DFT results

[DFT-PBEsol] CaBi2HfO6 (R3), Sb substituting for Bi (site 2 of 2), 1 in 6: calculated largest gap near EF = 2.773 eV, calculated energy separation between the highest filled and lowest empty states = 2.773 eV
[DFT-PBEsol] RuIr (I41/amd): average DOS within approximately ±0.4 eV of the Fermi level = 0.931 states/eV per atom
[vdW-DF2] Sc3Zn7Ga2 (C2/m): average DOS within approximately ±0.4 eV of the Fermi level = 0.661 states/eV per atom
[DFT (r2SCAN)] AlSiP3 (Pnma), (001) surface plane, 9.1 Å thin film: surface energy = 0.75 J/m^2
[DFT (LDA)] CsSc3Cu2Te6 (C2/m), neutral point defect Sc_Te (next to 3 Cu and 2 Sc), calculated in a cell of 36 atoms (remark: doubtful): total magnetic moment per cell = 0.000 μB, largest atomic spin magnetic moment = 0.000 μB
[DD-RSH-CAM] Ba2LaFeO6 (Fm-3m) (remark: not the ground state): calculated largest gap near EF = 1.460 eV, calculated energy separation between the highest filled and lowest empty states = 1.460 eV, largest atomic spin magnetic moment = 3.621 μB
[hybrid DFT (HSE06)] Rb2PbCd2Se4 (C2/m): ΔHf = -0.92 eV/atom
[DFT (r2SCAN)] Y2PtSi3 (P6/mmm), point defect Ni_Pt, 1 out of 4: cell length a = 8.058 Å, lattice parameter c = 4.106 Å, mean dopant-site bond length (CN = 3) = 2.245 Å, volumetric strain based on volume per atom = -1.270 %
[DFT-PBEsol] Fe5Co6Ga (Immm), (001) surface plane, 6.0 Å thin film: workfunction = 5.03 eV
[DFT (r2SCAN)] La8Ir3PdAu4 (R-3m), neutral point defect Vac_La (next to 3 Au, 2 Ir and 1 Pd), calculated in a cell of 32 atoms: mean radial shift ⟨Δr⟩ of the defect's first neighbours (negative if inward) = -0.854 Å, largest displacement magnitude among host-lattice atoms = 1.631 Å
[r2SCAN+rVV10] potassium chromium disulfide (R3m), neutral point defect O_i, calculated in a cell of 28 atoms: total magnetic moment per cell = 21 μB, largest atomic spin magnetic moment = 2.951 μB
[hybrid DFT (HSE06)] ScCuSnSe2Te (Cmcm), point defect Ga_Sn, 1 out of 6: average DOS within approximately ±0.4 eV of the Fermi level = 0.137 states/eV per atom
[LDA+SOC] Mo4Se7S (R3m), sheet, 1 layer: calculated smallest valence-to-conduction band gap at the same k-point = 1.448 eV
[rev-vdW-DF2] Zr3W3C5 (Cm), point defect Hf_Zr (site 1 of 2), 16.7% Hf doping: average DOS within approximately ±0.4 eV of the Fermi level = 0.375 states/eV per atom
[DFT-PBEsol] Pd4Cu5 (Immm), neutral Cu vacancy (next to 8 Cu and 4 Pd), 27-atom cell: average DOS within approximately ±0.4 eV of the Fermi level = 0.708 states/eV per atom
[rev-vdW-DF2] Fe3Co3Ga2 (Pmmm) (remark: doubtful: it includes the strain energy of another functional's geometry): ΔHf = -0.14 eV/atom